Computed values

At the r²SCAN level, YB<sub>3</sub>F<sub>12</sub> in #226 shows a crystal density of 2.55 g/cm³, an energy relative to competing phases of 30 meV atom⁻¹ and an atomisation energy per atom of 5.46 eV per atom.
According to r2SCAN+rVV10, the cadmium zinc telluride Cd<sub>3</sub>ZnTe<sub>4</sub> in #156 has a crystal density of 5.75 g/cm³, an energy relative to competing phases of 20 meV atom⁻¹ and an atomisation energy per atom of 2.46 eV per atom.
In experiments on BeS (F-43m), the cohesive energy is 199.7 kcal/mol. In experiments on BeS (cubic, F-43m), the density is 2.36 g/cm³ (298 K). According to r²SCAN, BeS in R3m has a crystal density of 2.26 g/cm³, an energy relative to competing phases of 64 meV atom⁻¹ and an atomisation energy per atom of 4.53 eV per atom.
At the r²SCAN level, cadmium hydroxide bromide in #164 shows a crystal density of 5.06 g/cm³, an energy relative to competing phases of 90 meV atom⁻¹ and an atomisation energy per atom of 2.97 eV per atom.
According to r2SCAN+rVV10, the yttrium magnesium telluride Y<sub>2</sub>MgTe<sub>4</sub> in #166 has a crystal density of 5.27 g/cm³, an energy relative to competing phases of 72 meV atom⁻¹ and an atomisation energy per atom of 4.36 eV per atom.
According to r2SCAN+rVV10, CuH<sub>2</sub>S<sub>4</sub> in #12 has a crystal density of 2.80 g/cm³, an energy relative to competing phases of 93 meV atom⁻¹, an atomisation energy per atom of 3.09 eV per atom and a DOS at the Fermi level of 0.16 per eV per atom.
At the r²SCAN level, Na2Ga(SO4)F3 in Pbcn shows a crystal density of 3.25 g/cm³, an energy relative to competing phases of -3 meV atom⁻¹ and an atomisation energy per atom of 4.32 eV per atom.
At the r²SCAN level, the barium iridium oxide Ba<sub>7</sub>Ir<sub>2</sub>O<sub>13</sub> in #2 shows a crystal density of 6.62 g/cm³ and an atomisation energy per atom of 5.25 eV per atom.
According to r2SCAN+U, SnFe<sub>2</sub>Rb<sub>2</sub>Si<sub>5</sub>O<sub>16</sub> in #1 has a crystal density of 3.25 g/cm³.
At the r²SCAN level, SnIn<sub>2</sub>B<sub>6</sub>O<sub>12</sub> in #148 shows a crystal density of 3.93 g/cm³ and an atomisation energy per atom of 5.98 eV per atom.
In experiments on TaS2 (trigonal), the density is 7.1 g/cm³ (powder, pyknometric). At the r2SCAN+rVV10 level, 3R-TaS2 in R3m shows a crystal density of 6.90 g/cm³, an energy relative to competing phases of -11 meV atom⁻¹ and a DOS at the Fermi level of 0.59 per eV per atom.
According to r²SCAN, Lu7AgGe4O20 in P-1 has a crystal density of 7.55 g/cm³.
Measurements on Co2Ge (hexagonal, P63/mmc) find a density of 8.91 g/cm³ (theoretical). According to r²SCAN, dicobalt germanide in #63 has a crystal density of 9.01 g/cm³, an atomisation energy per atom of 4.36 eV per atom and a DOS at the Fermi level of 0.574 per eV per atom.
At the LDA level, scandium digermanide in #63 shows a crystal density of 6.11 g/cm³, an energy relative to competing phases of -35 meV atom⁻¹ and a DOS at the Fermi level of 0.36 per eV per atom.
At the r2SCAN+rVV10 level, BaCuSi in P213 shows a crystal density of 5.33 g/cm³, an energy relative to competing phases of 21 meV atom⁻¹, an atomisation energy per atom of 4.09 eV per atom and a DOS at the Fermi level of 0.45 per eV per atom.
Experimentally, CaSi (Cmcm) has a density of 2.32 g/cm³ (orthorhombic). According to r²SCAN, CrB-type calcium monosilicide has a crystal density of 2.39 g/cm³, an atomisation energy per atom of 3.98 eV per atom and a DOS at the Fermi level of 0.368 per eV per atom.
According to r²SCAN, Ti3Si in P42/n has a crystal density of 4.35 g/cm³, an energy relative to competing phases of 8 meV atom⁻¹, an atomisation energy per atom of 5.21 eV per atom and a DOS at the Fermi level of 0.69 per eV per atom.
At the r²SCAN level, Nd<sub>16</sub>C<sub>2</sub>O<sub>23</sub> in #1 shows a crystal density of 6.39 g/cm³ and an energy relative to competing phases of 47 meV atom⁻¹.
According to r2SCAN+rVV10, Ag<sub>3</sub>SiTe<sub>3</sub> in #147 has a crystal density of 6.18 g/cm³, an energy relative to competing phases of 54 meV atom⁻¹ and an atomisation energy per atom of 3.15 eV per atom.
According to r²SCAN, the magnesium rhodium mercury hydride Mg<sub>3</sub>Rh<sub>4</sub>Hg<sub>2</sub>H in #139 has a crystal density of 9.91 g/cm³, an energy relative to competing phases of 51 meV atom⁻¹, an atomisation energy per atom of 3.31 eV per atom and a DOS at the Fermi level of 0.41 per eV per atom.
At the HSE level, the strontium mercury zinc oxide Sr<sub>11</sub>HgZn<sub>24</sub>O<sub>36</sub> in #10 shows a crystal density of 6.17 g/cm³.
At the r²SCAN level, HfB<sub>2</sub>O<sub>5</sub> in #60 shows a crystal density of 5.05 g/cm³, an energy relative to competing phases of 52 meV atom⁻¹ and an atomisation energy per atom of 7.11 eV per atom.
At the r2SCAN+rVV10 level, NbTa<sub>2</sub>Sn<sub>3</sub>Se<sub>3</sub>S<sub>3</sub> in #173 shows a crystal density of 7.11 g/cm³, an energy relative to competing phases of 124 meV atom⁻¹, an atomisation energy per atom of 5.01 eV per atom and a DOS at the Fermi level of 0.29 per eV per atom.
According to r²SCAN, the silver copper oxide AgCu<sub>2</sub>O<sub>4</sub> in #12 has a crystal density of 6.14 g/cm³, an energy relative to competing phases of 67 meV atom⁻¹, an atomisation energy per atom of 3.60 eV per atom and a DOS at the Fermi level of 0.33 per eV per atom.